Simulation summary

crystal  symmetry  case  theory  remark  result
ordered HfSn0.5Ge0.5O4  Cmm2  oxygen-site nitrogen (N_O) (site 4 of 4), 1 in every 32 substituted  r2SCAN  -  net μ_spin per cell 1 Bohr magnetons; highest spin magnetic moment among all atomic sites 0.731 Bohr magnetons
Ni2GeO4  Fd-3m  germanium-site arsenic (As_Ge), 1 in every 4 substituted  r2SCAN+rVV10  -  net μ_spin per cell 15.04 Bohr magnetons; highest spin magnetic moment among all atomic sites 1.654 Bohr magnetons
Mg6TiO8  Fm-3m  Ga substituting for Mg, 4.17% Ga  PBEsol  doubtful: the cell isn't fully relaxed  net μ_spin per cell 0.499 Bohr magnetons; highest spin magnetic moment among all atomic sites 0.238 Bohr magnetons
CaZrF6  Cmme  neutral calcium-on-zirconium antisite (Ca_Zr), supercell size: 32 atoms  r2SCAN50  -  net μ_spin per cell 2 Bohr magnetons
Sr2CoNbO6  Fm-3m  strontium-site rubidium (Rb_Sr), 1 in every 8 substituted  r2SCAN+rVV10  doubtful: the cells may be in different spin or electronic states, so their differences needn't come from the stated change  net μ_spin per cell 17 Bohr magnetons
SrMg2H6  P-31m  magnesium-site gold (Au_Mg), 1 in every 6 substituted  LDA  -  net μ_spin per cell 0.936 Bohr magnetons; highest spin magnetic moment among all atomic sites 0.208 Bohr magnetons
CsVS2O8  P-3  neutral hydrogen interstitial (H_i), supercell size: 36 atoms  r2SCAN+D3(BJ)  -  net μ_spin per cell 7 Bohr magnetons; highest spin magnetic moment among all atomic sites 1.949 Bohr magnetons
ordered Ga0.4Al0.6N  R3m  aluminum-site zinc (Zn_Al) (site 1 of 3), 1 in every 21 substituted  PBEsol  doubtful: the moment doesn't fit the electron count, so bands are partly filled on this k-mesh  net μ_spin per cell 0.537 Bohr magnetons; highest spin magnetic moment among all atomic sites 0.072 Bohr magnetons
MnBi2S4  I41/amd  Ag substituting for Mn, 1 in 4  MS1  -  net μ_spin per cell 4 Bohr magnetons; highest spin magnetic moment among all atomic sites 4.269 Bohr magnetons
Ti3FePd12  P-6m2  neutral titanium-site vacancy (V_Ti) (site 1 of 2), supercell size: 48 atoms  r2SCAN  doubtful  net μ_spin per cell 12.64 Bohr magnetons
GaAl4N5  Cm  neutral Al vacancy (site 3 of 4), 50-atom cell  MS0  -  net μ_spin per cell 3.001 Bohr magnetons; highest spin magnetic moment among all atomic sites 0.487 Bohr magnetons
TiTaNb2Co8  P-4m2  niobium-site lead (Pb_Nb), 1 in every 4 substituted  LDA  doubtful  net μ_spin per cell 0.722 Bohr magnetons